1. ZrRuCo4 (space group #216), -2% (001) biaxial strain: DFT-PBEsol crystal density 9.703 g/cm³, nearest-neighbor distance averaged over all atoms 2.441 angstrom, distance from cobalt to the closest atom in its first coordination shell 2.299 angstrom, longest Co bond length in the first coordination shell 2.367 angstrom, relative change in the (001) interplanar spacing 2.133 %
2. TiPt5P (space group #123), (001) biaxial strain, ε∥ = +3%, ε⊥ = 0: DFT-r2SCAN near-Fermi-level density of states (DOS, window half-width ≈ 0.2 eV) 0.640 states/eV per atom, average in-plane stress (tensile positive) 13.29 GPa
3. C13H16Ru (space group #19): HISS average electron effective mass 3.37 m_e
4. Ca2LuSbO6 (space group #12): DFT-PBEsol directionally averaged hole effective mass (harmonic mean) 1.634 m_e, median optical transition energy E_med 8.492 eV